Simulation summary

formula, symmetry, case, method, remark, electron affinity [eV]
PdPtSe4, "C2/m, No. 12", "2D sheet, 1 layer", r2SCAN+SOC, -, 4.92
CrSnInF6, "P3, No. 143", "2D sheet, 1 layer", rev-vdW-DF2, doubtful, 5.32